Q: What does Ziman's formula (on r2SCAN's electron-phonon coupling, with PBEsol's spin-orbit correction) give for PdPtBe2 (space group No. 225) (spin-orbit: if heavy)?
A: The phonon-limited temperature coefficient of resistivity α (300 K) is 0.407 % per K.

Task: estimate the Ziman's formula (on r2SCAN's electron-phonon coupling, with PBEsol's spin-orbit correction) result for Cr3Re2C4 (space group No. 160) (spin-orbit: if heavy).
Answer: phonon-limited temperature coefficient of resistivity α (300 K) 0.462 % per K

Task: estimate the Ziman's formula (on r2SCAN's electron-phonon coupling, with PBEsol's spin-orbit correction) result for CaTaB4 (space group No. 191).
Answer: phonon-limited temperature coefficient of resistivity α (300 K) 0.504 % per K

Task: estimate the Ziman's formula (on r2SCAN's electron-phonon coupling, with PBEsol's spin-orbit correction) result for ordered Hf0.75Zr0.25C (space group No. 166).
Answer: phonon-limited temperature coefficient of resistivity α (300 K) 0.508 % per K